Calculated properties

We ran WC on In₂Se [C2/m, #12] ((100)-plane biaxial strain: +2.4%) and found that its DOS within ~0.2 eV of EF is 0.144 states/eV per atom.